{"compound": "orthorhombic barium triselenide (BaSe₃)", "space_group": "P2₁2₁2", "method": "r2SCAN + spin-orbit coupling", "valence-band spin splitting [meV]": 25, "spin-orbit-induced spin splitting in the conduction band [meV]": 0.00, "conduction band spin splitting parameter αc [eV Å]": 0.13}
{"compound": "tetragonal Ba₂Pd₄CuGe₃", "space_group": "P4̄m2", "method": "DFT (r2SCAN)", "Cu quadrupolar coupling constant CQ (absolute value) [MHz]": 12.6, "highest Cu NQR frequency [MHz]": 6.31}